Computed values

clean β-Ga₂O₃(010) surface, W atom (in F5W; bonded to 5 F, and to 2 O of the surface) of reacted WF6 (split into F5W (on Ga and O) and F (on Ga)), at a coverage of 0.73/nm² / r²SCAN ΔSCF on r²SCAN+rVV10 geometries (remark: not checked against measurements; the surface is metastable, as it has a lower form; other products may be lower; less sure for a transition metal in a compound) / initial-state part of the W 4f7/2 shift (relative to W bonded to 6 F in gaseous WF6) -0.92 eV